Computed values

We ran r2SCAN + spin-orbit coupling + Boltzmann transport with a constant mean free path on YIr4B4 (P42/n) (r2SCAN structure) (remark: not checked against measurements) and found that its transverse orbital magnetoresistance Δρ/ρ (averaged over three axes, with field times mean free path at 100 T nm) is 1.8 %, its transverse orbital magnetoresistance Δρ/ρ (averaged over three axes, with field times mean free path at 1000 T nm) is 53 %, its longitudinal orbital magnetoresistance Δρ/ρ (averaged over three axes, with field times mean free path at 100 T nm) is 0.86 % and its longitudinal orbital magnetoresistance Δρ/ρ (averaged over three axes, with field times mean free path at 1000 T nm) is 30 %. We ran r2SCAN + Boltzmann transport with a constant mean free path on LaMg₂Ni (Cmcm) (r2SCAN-relaxed structure, a < c < b) (remark: not checked against measurements) and found that its transverse orbital magnetoresistance Δρ/ρ (averaged over three axes, with field times mean free path at 100 T nm) is 3.4 %, its transverse orbital magnetoresistance Δρ/ρ (averaged over three axes, with field times mean free path at 1000 T nm) is 83 %, its longitudinal orbital magnetoresistance Δρ/ρ (averaged over three axes, with field times mean free path at 100 T nm) is 1.8 % and its longitudinal orbital magnetoresistance Δρ/ρ (averaged over three axes, with field times mean free path at 1000 T nm) is 32 %. When calcium digermanide (CaGe₂) (P6₃mc) (relaxed using the r2SCAN functional) is calculated with LAK + Boltzmann transport with a constant mean free path (remark: not checked against measurements), the transverse orbital magnetoresistance Δρ/ρ (averaged over three axes, with field times mean free path at 100 T nm) is 2.9 %, the transverse orbital magnetoresistance Δρ/ρ (averaged over three axes, with field times mean free path at 1000 T nm) is 130 %, the longitudinal orbital magnetoresistance Δρ/ρ (averaged over three axes, with field times mean free path at 100 T nm) is 0.94 % and the longitudinal orbital magnetoresistance Δρ/ρ (averaged over three axes, with field times mean free path at 1000 T nm) is 20 %. We ran r2SCAN + Boltzmann transport with a constant mean free path on BaPtSb (P6̄m2) (relaxed using the r2SCAN functional) (remark: not checked against measurements; without dispersion, so weakly bound layers or chains may lie too far apart) and found that its transverse orbital magnetoresistance Δρ/ρ (averaged over three axes, with field times mean free path at 100 T nm) is 0.15 %, its transverse orbital magnetoresistance Δρ/ρ (averaged over three axes, with field times mean free path at 1000 T nm) is 8.9 %, its longitudinal orbital magnetoresistance Δρ/ρ (averaged over three axes, with field times mean free path at 100 T nm) is 0.057 % and its longitudinal orbital magnetoresistance Δρ/ρ (averaged over three axes, with field times mean free path at 1000 T nm) is 1.8 %. We ran r2SCAN + spin-orbit coupling + Boltzmann transport with a constant mean free path on lanthanum diiodide (LaI₂) (I4/mmm) (relaxed using the r2SCAN functional) (remark: not checked against measurements; without dispersion, so weakly bound layers or chains may lie too far apart) and found that its transverse orbital magnetoresistance Δρ/ρ (averaged over three axes, with field times mean free path at 100 T nm) is 0.27 %, its transverse orbital magnetoresistance Δρ/ρ (averaged over three axes, with field times mean free path at 1000 T nm) is 17 %, its longitudinal orbital magnetoresistance Δρ/ρ (averaged over three axes, with field times mean free path at 100 T nm) is 0.28 % and its longitudinal orbital magnetoresistance Δρ/ρ (averaged over three axes, with field times mean free path at 1000 T nm) is 16 %. When Y₃Ni₆Ga₂ (Im3̄m) (relaxed using the r2SCAN functional) is calculated with PBEsol + Boltzmann transport with a constant mean free path (remark: not checked against measurements), the transverse orbital magnetoresistance Δρ/ρ (averaged over three axes, with field times mean free path at 100 T nm) is 4.8 %, the transverse orbital magnetoresistance Δρ/ρ (averaged over three axes, with field times mean free path at 1000 T nm) is 97 %, the longitudinal orbital magnetoresistance Δρ/ρ (averaged over three axes, with field times mean free path at 100 T nm) is 2.6 % and the longitudinal orbital magnetoresistance Δρ/ρ (averaged over three axes, with field times mean free path at 1000 T nm) is 29 %. We ran r2SCAN + Boltzmann transport with a constant mean free path on Y₃ReB₇ (Cmcm) (r2SCAN-relaxed structure, a < c < b) (remark: not checked against measurements) and found that its transverse orbital magnetoresistance Δρ/ρ (averaged over three axes, with field times mean free path at 100 T nm) is 3.0 %, its transverse orbital magnetoresistance Δρ/ρ (averaged over three axes, with field times mean free path at 1000 T nm) is 76 %, its longitudinal orbital magnetoresistance Δρ/ρ (averaged over three axes, with field times mean free path at 100 T nm) is 1.5 % and its longitudinal orbital magnetoresistance Δρ/ρ (averaged over three axes, with field times mean free path at 1000 T nm) is 27 %. When HfMo2 (Fd-3m) (r2SCAN structure) is calculated with r2SCAN + Boltzmann transport with a constant mean free path (remark: not checked against measurements), the transverse orbital magnetoresistance Δρ/ρ (averaged over three axes, with field times mean free path at 100 T nm) is 0.51 %, the transverse orbital magnetoresistance Δρ/ρ (averaged over three axes, with field times mean free path at 1000 T nm) is 23 %, the longitudinal orbital magnetoresistance Δρ/ρ (averaged over three axes, with field times mean free path at 100 T nm) is 0.11 % and the longitudinal orbital magnetoresistance Δρ/ρ (averaged over three axes, with field times mean free path at 1000 T nm) is 3.7 %. We ran r2SCAN + Boltzmann transport with a constant mean free path on tungsten diarsenide (WAs₂) (C2/m) (structure optimized with r2SCAN, axes chosen so that a > c > b) (remark: not checked against measurements) and found that its transverse orbital magnetoresistance Δρ/ρ (averaged over three axes, with field times mean free path at 100 T nm) is 1.3 %, its transverse orbital magnetoresistance Δρ/ρ (averaged over three axes, with field times mean free path at 1000 T nm) is 48 %, its longitudinal orbital magnetoresistance Δρ/ρ (averaged over three axes, with field times mean free path at 100 T nm) is 0.71 % and its longitudinal orbital magnetoresistance Δρ/ρ (averaged over three axes, with field times mean free path at 1000 T nm) is 22 %. When Cu₂Mo₃Se₄ (P1̄) (r²SCAN geometry, a < b < c setting) is calculated with r2SCAN + Boltzmann transport with a constant mean free path (remark: not checked against measurements), the transverse orbital magnetoresistance Δρ/ρ (averaged over three axes, with field times mean free path at 100 T nm) is 2.3 %, the transverse orbital magnetoresistance Δρ/ρ (averaged over three axes, with field times mean free path at 1000 T nm) is 63 %, the longitudinal orbital magnetoresistance Δρ/ρ (averaged over three axes, with field times mean free path at 100 T nm) is 1.4 % and the longitudinal orbital magnetoresistance Δρ/ρ (averaged over three axes, with field times mean free path at 1000 T nm) is 30 %. We ran HSE06 + Boltzmann transport with a constant mean free path on LaNiIn4 (Cmcm) (r2SCAN structure, axes a < c < b) (remark: not checked against measurements) and found that its transverse orbital magnetoresistance Δρ/ρ (averaged over three axes, with field times mean free path at 100 T nm) is 3.2 %, its transverse orbital magnetoresistance Δρ/ρ (averaged over three axes, with field times mean free path at 1000 T nm) is 62 %, its longitudinal orbital magnetoresistance Δρ/ρ (averaged over three axes, with field times mean free path at 100 T nm) is 1.6 % and its longitudinal orbital magnetoresistance Δρ/ρ (averaged over three axes, with field times mean free path at 1000 T nm) is 23 %. When BaNi₂Al₉ (P6/mmm) (relaxed using the r2SCAN functional) is calculated with HSE06 + Boltzmann transport with a constant mean free path (remark: not checked against measurements), the transverse orbital magnetoresistance Δρ/ρ (averaged over three axes, with field times mean free path at 100 T nm) is 2.5 %, the transverse orbital magnetoresistance Δρ/ρ (averaged over three axes, with field times mean free path at 1000 T nm) is 54 %, the longitudinal orbital magnetoresistance Δρ/ρ (averaged over three axes, with field times mean free path at 100 T nm) is 1.1 % and the longitudinal orbital magnetoresistance Δρ/ρ (averaged over three axes, with field times mean free path at 1000 T nm) is 20 %. We ran HSE06 + Boltzmann transport with a constant mean free path on Y₂Rh₃Sn₅ (Cmc2₁) (r2SCAN-relaxed structure, a < c < b) (remark: not checked against measurements) and found that its transverse orbital magnetoresistance Δρ/ρ (averaged over three axes, with field times mean free path at 100 T nm) is 3.6 %, its transverse orbital magnetoresistance Δρ/ρ (averaged over three axes, with field times mean free path at 1000 T nm) is 82 %, its longitudinal orbital magnetoresistance Δρ/ρ (averaged over three axes, with field times mean free path at 100 T nm) is 1.4 % and its longitudinal orbital magnetoresistance Δρ/ρ (averaged over three axes, with field times mean free path at 1000 T nm) is 23 %. When YPdZn (Pnma) (relaxed using the r2SCAN functional, b the shortest axis and c the longest) is calculated with r2SCAN + spin-orbit coupling + Boltzmann transport with a constant mean free path (remark: not checked against measurements), the transverse orbital magnetoresistance Δρ/ρ (averaged over three axes, with field times mean free path at 100 T nm) is 2.7 %, the transverse orbital magnetoresistance Δρ/ρ (averaged over three axes, with field times mean free path at 1000 T nm) is 63 %, the longitudinal orbital magnetoresistance Δρ/ρ (averaged over three axes, with field times mean free path at 100 T nm) is 0.81 % and the longitudinal orbital magnetoresistance Δρ/ρ (averaged over three axes, with field times mean free path at 1000 T nm) is 16 %. When KAu4In6 (P-6m2) (r2SCAN structure) is calculated with PBEsol + Boltzmann transport with a constant mean free path (remark: not checked against measurements), the transverse orbital magnetoresistance Δρ/ρ (averaged over three axes, with field times mean free path at 100 T nm) is 4.2 %, the transverse orbital magnetoresistance Δρ/ρ (averaged over three axes, with field times mean free path at 1000 T nm) is 85 %, the longitudinal orbital magnetoresistance Δρ/ρ (averaged over three axes, with field times mean free path at 100 T nm) is 1.6 % and the longitudinal orbital magnetoresistance Δρ/ρ (averaged over three axes, with field times mean free path at 1000 T nm) is 23 %. We ran PBEsol + Boltzmann transport with a constant mean free path on LuNiC2 (Amm2) (r2SCAN structure, axes a < b < c) (remark: not checked against measurements; the lattice has imaginary phonons at 295 K in one or more functionals) and found that its transverse orbital magnetoresistance Δρ/ρ (averaged over three axes, with field times mean free path at 100 T nm) is 0.47 %, its transverse orbital magnetoresistance Δρ/ρ (averaged over three axes, with field times mean free path at 1000 T nm) is 21 %, its longitudinal orbital magnetoresistance Δρ/ρ (averaged over three axes, with field times mean free path at 100 T nm) is 0.21 % and its longitudinal orbital magnetoresistance Δρ/ρ (averaged over three axes, with field times mean free path at 1000 T nm) is 12 %. When Hf₃Te₂ (I4/mmm) (relaxed using the r2SCAN functional) is calculated with r2SCAN + Boltzmann transport with a constant mean free path (remark: not checked against measurements; without dispersion, so weakly bound layers or chains may lie too far apart), the transverse orbital magnetoresistance Δρ/ρ (averaged over three axes, with field times mean free path at 100 T nm) is 1.1 %, the transverse orbital magnetoresistance Δρ/ρ (averaged over three axes, with field times mean free path at 1000 T nm) is 42 %, the longitudinal orbital magnetoresistance Δρ/ρ (averaged over three axes, with field times mean free path at 100 T nm) is 0.41 % and the longitudinal orbital magnetoresistance Δρ/ρ (averaged over three axes, with field times mean free path at 1000 T nm) is 14 %. We ran LAK + Boltzmann transport with a constant mean free path on LaCuSn (P6₃/mmc) (relaxed using the r2SCAN functional) (remark: not checked against measurements) and found that its transverse orbital magnetoresistance Δρ/ρ (averaged over three axes, with field times mean free path at 100 T nm) is 2.6 %, its transverse orbital magnetoresistance Δρ/ρ (averaged over three axes, with field times mean free path at 1000 T nm) is 90 %, its longitudinal orbital magnetoresistance Δρ/ρ (averaged over three axes, with field times mean free path at 100 T nm) is 0.40 % and its longitudinal orbital magnetoresistance Δρ/ρ (averaged over three axes, with field times mean free path at 1000 T nm) is 8.2 %. We ran r2SCAN + spin-orbit coupling + Boltzmann transport with a constant mean free path on elemental gallium (Ga) (Cmcm) (r2SCAN-relaxed structure, a < c < b) (remark: not checked against measurements; the lattice has imaginary phonons at 295 K in one or more functionals) and found that its transverse orbital magnetoresistance Δρ/ρ (averaged over three axes, with field times mean free path at 100 T nm) is 1.0 %, its transverse orbital magnetoresistance Δρ/ρ (averaged over three axes, with field times mean free path at 1000 T nm) is 27 %, its longitudinal orbital magnetoresistance Δρ/ρ (averaged over three axes, with field times mean free path at 100 T nm) is 0.36 % and its longitudinal orbital magnetoresistance Δρ/ρ (averaged over three axes, with field times mean free path at 1000 T nm) is 9.3 %. We ran HSE06 + Boltzmann transport with a constant mean free path on La₂InSi₂ (Pbam) (relaxed using the r2SCAN functional, c the shortest axis and b the longest) (remark: not checked against measurements) and found that its transverse orbital magnetoresistance Δρ/ρ (averaged over three axes, with field times mean free path at 100 T nm) is 2.6 %, its transverse orbital magnetoresistance Δρ/ρ (averaged over three axes, with field times mean free path at 1000 T nm) is 48 %, its longitudinal orbital magnetoresistance Δρ/ρ (averaged over three axes, with field times mean free path at 100 T nm) is 1.2 % and its longitudinal orbital magnetoresistance Δρ/ρ (averaged over three axes, with field times mean free path at 1000 T nm) is 19 %. When Ru₅Si₃ (Pbam) (relaxed using the r2SCAN functional, c the shortest axis and b the longest) is calculated with PBEsol + Boltzmann transport with a constant mean free path (remark: not checked against measurements), the transverse orbital magnetoresistance Δρ/ρ (averaged over three axes, with field times mean free path at 100 T nm) is 2.5 %, the transverse orbital magnetoresistance Δρ/ρ (averaged over three axes, with field times mean free path at 1000 T nm) is 47 %, the longitudinal orbital magnetoresistance Δρ/ρ (averaged over three axes, with field times mean free path at 100 T nm) is 1.1 % and the longitudinal orbital magnetoresistance Δρ/ρ (averaged over three axes, with field times mean free path at 1000 T nm) is 20 %. When Heusler AgAuZn₂ (relaxed using the r2SCAN functional) is calculated with HSE06 + Boltzmann transport with a constant mean free path (remark: not checked against measurements), the transverse orbital magnetoresistance Δρ/ρ (averaged over three axes, with field times mean free path at 100 T nm) is 0.58 %, the transverse orbital magnetoresistance Δρ/ρ (averaged over three axes, with field times mean free path at 1000 T nm) is 19 %, the longitudinal orbital magnetoresistance Δρ/ρ (averaged over three axes, with field times mean free path at 100 T nm) is 0.24 % and the longitudinal orbital magnetoresistance Δρ/ρ (averaged over three axes, with field times mean free path at 1000 T nm) is 9.2 %. When Zr2Ni12P7 (P-6) (r2SCAN structure) is calculated with LAK + Boltzmann transport with a constant mean free path (remark: not checked against measurements), the transverse orbital magnetoresistance Δρ/ρ (averaged over three axes, with field times mean free path at 100 T nm) is 2.2 %, the transverse orbital magnetoresistance Δρ/ρ (averaged over three axes, with field times mean free path at 1000 T nm) is 65 %, the longitudinal orbital magnetoresistance Δρ/ρ (averaged over three axes, with field times mean free path at 100 T nm) is 0.63 % and the longitudinal orbital magnetoresistance Δρ/ρ (averaged over three axes, with field times mean free path at 1000 T nm) is 13 %. When CaPt₂ (P6₃/mmc) (relaxed using the r2SCAN functional) is calculated with HSE06 + Boltzmann transport with a constant mean free path (remark: not checked against measurements), the transverse orbital magnetoresistance Δρ/ρ (averaged over three axes, with field times mean free path at 100 T nm) is 1.9 %, the transverse orbital magnetoresistance Δρ/ρ (averaged over three axes, with field times mean free path at 1000 T nm) is 59 %, the longitudinal orbital magnetoresistance Δρ/ρ (averaged over three axes, with field times mean free path at 100 T nm) is 0.82 % and the longitudinal orbital magnetoresistance Δρ/ρ (averaged over three axes, with field times mean free path at 1000 T nm) is 12 %.